Simulation summary

Mn3Ge2 (space group R-3m) by r2SCAN → maximum atomic magnetic moment μ_max 3.21 Bohr magnetons, net magnetization 0.00 T, abs((N_↑ − N_↓)/(N_↑ + N_↓)) at EF 0.00 %, energy change from FM to the most stable non-FM ordering -96 meV per magnetic atom
indium niobate (space group P2/c) by an optimally tuned hybrid with spin-orbit coupling → calculated band gap Eg 5.26 eV
AgBe2GaS4 (space group I-42m) by r2SCAN → heat of formation -0.85 eV atom⁻¹
SrMgPd intermetallic (space group P21/c) by r2SCAN → heat of formation -0.50 eV atom⁻¹